DFT results

[DFT (r2SCAN)] In8Al2P8BiSb in Pm, monoclinic: average distance from the P site to its 4 nearest neighbors = 2.559 angstrom
[DFT-PBEsol] K3MgZn2P3O12 in C2: average distance from the P site to its 4 nearest neighbors = 1.547 angstrom
[DFT (r2SCAN)] AgSi2AsP2 in Cc: average distance from the P site to its 4 nearest neighbors = 2.325 angstrom